First-principles data

[PBEsol] alpha-MoSi2, (001) face, 7.8 Å film: surface energy = 2.57 J/m²